Computed values

optB88-vdW//rev-vdW-DF2 predicts that CH$_3$CH(CH$_3$)OH* → CH$_3$CH(CH$_3$)O* + H* on Ru(0001) at a p-cymene precoverage of 0.6 nm⁻² (1.59 nm² cell, cymene: p-cymene) (remark: the same calculation in rev-vdW-DF2 missed its lab check on clean surfaces' barriers; the clean surface's cell may differ in width) has a ΔE$_a$,app (covered − clean), with gas-phase reference states of -0.02 eV.

r²SCAN+rVV10//rev-vdW-DF2 gives CH$_3$CH$_2$OH* → CH$_3$CH$_2$O* + H* on Mo(110) precovered with 4.5 N(CH$_3$)$_2$/nm² (1.12 nm² cell) (remark: the same calculation in rev-vdW-DF2 missed its lab check on clean surfaces' barriers; the layer rearranges into a higher form than its reference, and a lower one may exist; it binds differently on the clean surface) a ΔE$_a$,app (covered − clean), with gas-phase reference states of 0.68 eV.

r²SCAN+rVV10//rev-vdW-DF2 predicts that the reaction N2H4* → NH2NH* + H* on Rh(211) precovered with 1.7 (MeCp) per nm² (1.78 nm² cell) (remark: the same calculation in rev-vdW-DF2 missed its lab check on clean surfaces' barriers; the layer has a lower arrangement that the search missed; the slab's lower magnetic state isn't used; the clean surface's cell may differ in width) has a ΔE$_a$,app (covered − clean), with gas-phase reference states of 0.23 eV.

r²SCAN+rVV10//rev-vdW-DF2 gives the reaction Ir(EtCp)(chd)* → Ir(EtCp)* + chd* on Ir(111) precovered with 7.4 O per nm² (1.61 nm² cell, chd: 1,3-cyclohexadiene) (remark: the same calculation in rev-vdW-DF2 missed its lab check on clean surfaces' barriers; the clean surface's value is doubtful; DFT didn't follow the whole path; it binds differently on the clean surface) a ΔE$_a$,app (covered − clean), with gas-phase reference states of 0.80 eV.

optB88-vdW//rev-vdW-DF2 gives SiH$_4$(ads) → SiH$_3$(ads) + H(ads) on TaSi$_2$(10-12) (Si termination, F precoverage 19.6 nm⁻²) (1.53 nm² cell) (remark: the same calculation in rev-vdW-DF2 missed its lab check on clean surfaces' barriers; the layer has a lower arrangement that the search missed; the surface itself rearranges; may include a further rebuilding of the surface; only an estimate, as no saddle converged; a reactant or product has no intact minimum; it binds differently on the clean surface) a ΔE$_a$,app (covered − clean), with gas-phase reference states of 2.75 eV.

rev-vdW-DF2 predicts that the reaction Al(CH3)3* → Al(CH3)2* + CH3* on Al-terminated RuAl(100) precovered with 3.1 (Cp) per nm² (1.61 nm² cell) (remark: this method missed its lab check on clean surfaces' barriers; the barrier may be far too high, as the path may not begin at the reactant's lowest pose; it binds differently on the clean surface; the clean surface's cell may differ in width) has a ΔE$_a$,app (covered − clean), with gas-phase reference states of 1.48 eV.

rev-vdW-DF2 gives the reaction SiH3N(CH3)2* → SiH2N(CH3)2* + H* on Ni/Si-terminated NiSi(111) precovered with 1.9 Me-amd per nm² (1.54 nm² cell, Me-amd: N,N'-dimethylacetamidinate) (remark: this method missed its lab check on clean surfaces' barriers; the layer rearranges into a higher form than its reference, and a lower one may exist; the search may have missed a lower arrangement of the layer; it binds differently on the clean surface; the clean surface's cell may differ in width; the clean surface's value is doubtful) a ΔE$_a$,app (covered − clean), with gas-phase reference states of 0.50 eV.

optB88-vdW//rev-vdW-DF2 predicts that the reaction TiCpCl3* + H* → TiCl3* + CpH* on Al-terminated γ-TiAl(110) precovered with 6.6 H per nm² (1.37 nm² cell) (remark: the same calculation in rev-vdW-DF2 missed its lab check on clean surfaces' barriers; the layer rearranges into a lower form than its reference; the clean surface's value is doubtful; it binds differently on the clean surface) has a ΔE$_a$,app (covered − clean), with gas-phase reference states of 0.01 eV.

optB88-vdW//rev-vdW-DF2 predicts that the splitting of adsorbed WOCl$_4$ into adsorbed WOCl$_3$ and one Cl adatom on the Si-terminated (112) face of tetragonal WSi$_2$ precovered with chlorine at an areal density of 6.4 atoms/nm² (1.24 nm² cell) (remark: the same calculation in rev-vdW-DF2 missed its lab check on clean surfaces' barriers; the layer has a lower arrangement that the search missed; the surface itself rearranges; may include a further rebuilding of the surface; the clean surface was searched harder than the layer; only an estimate, as no saddle converged; it binds differently on the clean surface; the clean surface's value is doubtful) has a ΔE$_a$,app (covered − clean), with gas-phase reference states of 2.08 eV.

optB88-vdW//rev-vdW-DF2 gives hydrogen transfer to the surface (Si$_3$H$_8$* → SiH$_3$SiH$_2$SiH$_2$* + H*) on Si-terminated C54-TiSi$_2$(111) with an initial F adatom density of 15.4 nm⁻² (1.36 nm² cell) (remark: the same calculation in rev-vdW-DF2 missed its lab check on clean surfaces' barriers; the layer has a lower arrangement that the search missed; the surface itself rearranges; counts from the reactant's rearranged layer; may include a further rebuilding of the surface; it binds differently on the clean surface) a ΔE$_a$,app (covered − clean), with gas-phase reference states of 1.45 eV.

RPBE//rev-vdW-DF2 predicts that Ni(CO)$_4$(ads) → Ni(CO)$_3$(ads) + CO(ads) on the Si-terminated (111) surface of NiSi$_2$ at a CH$_3$ precoverage of 5.2 nm⁻² (1.15 nm² cell) (remark: it binds differently on the clean surface) has a ΔE$_a$,app (covered − clean), with gas-phase reference states of 0.70 eV.

optB88-vdW//rev-vdW-DF2 predicts that the dissociation of Al(CH$_3$)$_2$Cl* into Al(CH$_3$)Cl* and CH$_3$* on the Al-terminated Al$_3$Ta(110) slab precovered by CH$_3$ at 8.6 per nm² (1.4 nm² cell) (remark: the same calculation in rev-vdW-DF2 missed its lab check on clean surfaces' barriers; the layer has a lower arrangement that the search missed; the layer rearranges into a higher form than its reference, and a lower one may exist; the clean surface was searched harder than the layer; it binds differently on the clean surface; the clean surface's value is doubtful) has a ΔE$_a$,app (covered − clean), with gas-phase reference states of 3.59 eV.

r²SCAN+rVV10//rev-vdW-DF2 predicts that the reaction Cu(hfac)(vtms)* → Cu(CF3C(O)CC(CF3)O)(vtms)* + H* on Al-terminated θ-CuAl2(001) precovered with 1.6 hfac per nm² (1.83 nm² cell, hfac: hexafluoroacetylacetonate, vtms: vinyltrimethylsilane, SiC5H12) (remark: the same calculation in rev-vdW-DF2 missed its lab check on clean surfaces' barriers; the surface itself rearranges; the layer rearranges into a higher form than its reference, and a lower one may exist; it binds differently on the clean surface) has a ΔE$_a$,app (covered − clean), with gas-phase reference states of 1.33 eV.

optB88-vdW//rev-vdW-DF2 predicts that the elementary step CoH(PF$_3$)$_4$* → Co(PF$_3$)$_4$* + H* on CoSi(100) (Co/Si termination, PF$_3$ precoverage 2.6 nm⁻²) (1.56 nm² cell) (remark: the same calculation in rev-vdW-DF2 missed its lab check on clean surfaces' barriers; the clean surface's value is doubtful) has a ΔE$_a$,app (covered − clean), with gas-phase reference states of 0.19 eV.

optB88-vdW//rev-vdW-DF2 gives the Al(CH$_3$)$_2$Cl* → Al(CH$_3$)Cl* + CH$_3$* step on a mixed Al/Ir-terminated IrAl(110) slab carrying 2.9 co-adsorbed PF$_3$ per nm² (1.02 nm² cell) (remark: the same calculation in rev-vdW-DF2 missed its lab check on clean surfaces' barriers; the saddle has no imaginary mode on a rigid slab; the clean surface's value is doubtful) a ΔE$_a$,app (covered − clean), with gas-phase reference states of 0.35 eV.

optB88-vdW//rev-vdW-DF2 predicts that the reaction MoOBr2* → MoOBr* + Br* on Si-terminated Mo3Si(110) precovered with 11.8 O per nm² (1.35 nm² cell) (remark: the same calculation in rev-vdW-DF2 missed its lab check on clean surfaces' barriers; the layer has a lower arrangement that the search missed; the saddle has no imaginary mode on a rigid slab; the surface itself rearranges; the layer rearranges into a higher form than its reference, and a lower one may exist) has a ΔE$_a$,app (covered − clean), with gas-phase reference states of 1.46 eV.

optB88-vdW//rev-vdW-DF2 gives Co(CO)$_3$(NO)(ads) → Co(CO)$_3$(ads) + NO(ads) on the Si-terminated (111) surface of CoSi$_2$ at a CH$_3$ precoverage of 5.4 nm⁻² (1.12 nm² cell) (remark: the same calculation in rev-vdW-DF2 missed its lab check on clean surfaces' barriers; the surface itself rearranges; the clean surface's value is doubtful; it binds differently on the clean surface) a ΔE$_a$,app (covered − clean), with gas-phase reference states of -0.69 eV.

optB88-vdW//rev-vdW-DF2 gives the reaction Pt(CH3)3(Cp)* → Pt(cyclo[CCHCHCHCH])(CH3)3* + H* on Si-terminated PtSi(011) (axes b < a < c) precovered with 17.7 Pt per nm² (1.58 nm² cell) (remark: the same calculation in rev-vdW-DF2 missed its lab check on clean surfaces' barriers; the surface itself rearranges; the clean surface was searched harder than the layer; it binds differently on the clean surface) a ΔE$_a$,app (covered − clean), with gas-phase reference states of -0.83 eV.

rev-vdW-DF2 predicts that the reaction Mo(N(CH3)2)4* → Mo(CH3NCH2)(N(CH3)2)3* + H* on Si-terminated tetragonal MoSi2(112) precovered with 19.4 Mo per nm² (1.65 nm² cell) (remark: this method missed its lab check on clean surfaces' barriers; the clean surface was searched harder than the layer; the clean surface's value is doubtful) has a ΔE$_a$,app (covered − clean), with gas-phase reference states of -2.92 eV.

rev-vdW-DF2 gives the reaction Al(CH3)3* → Al(CH3)2* + CH3* on Al/Co-terminated CoAl(110) precovered with 3.3 CH2CHCH2 per nm² (0.91 nm² cell) (remark: this method missed its lab check on clean surfaces' barriers; only an estimate, as no saddle converged; DFT didn't follow the whole path; the clean surface's value is doubtful) a ΔE$_a$,app (covered − clean), with gas-phase reference states of 0.84 eV.

r²SCAN+rVV10//rev-vdW-DF2 predicts that the SiH$_3$Cl* → SiH$_3$* + Cl* step on Ni-terminated δ-Ni$_2$Si(100), indexed with b < a < c, at an Si precoverage of 13.4 nm⁻² (1.05 nm² cell) (remark: the same calculation in rev-vdW-DF2 missed its lab check on clean surfaces' barriers; it binds differently on the clean surface) has a ΔE$_a$,app (covered − clean), with gas-phase reference states of 1.69 eV.

optB88-vdW//rev-vdW-DF2 gives the reaction H2O* + O* → 2 OH* on Si-terminated NbSi2(10-12) precovered with 13.7 O per nm² (1.53 nm² cell) (remark: the same calculation in rev-vdW-DF2 missed its lab check on clean surfaces' barriers; the layer has a lower arrangement that the search missed; the surface itself rearranges; the layer rearranges into a higher form than its reference, and a lower one may exist; may include a further rebuilding of the surface; the barrier may be too low, as DFT didn't follow the whole path) a ΔE$_a$,app (covered − clean), with gas-phase reference states of -0.56 eV.